| Crystal | Symmetry | Theory | Remark | Result |
|---|---|---|---|---|
| HfRh3Ga2 | P-3m1 | r2SCAN | elastically unstable | stiffness coefficient c11 260 GPa; stiffness coefficient c12 203 GPa; stiffness coefficient c13 155 GPa; stiffness coefficient c33 304 GPa; stiffness coefficient c44 -4.1 GPa; stiffness coefficient c14 62.2 GPa |
| CrMn3Co4 | I4/mmm | r2SCAN | - | unscreened Drude plasma frequency ħω_p 2.95 eV; smallest principal value of unscreened ħω_p 2.34 eV; energy of the lowest plasmon mode 15.25 eV; Q_LSP (−ε′/ε″) at 633 nm 0.29; fraction of incident sunlight absorbed by an opaque specimen 38 %; T_lum (film thickness 10 nm) 22 % |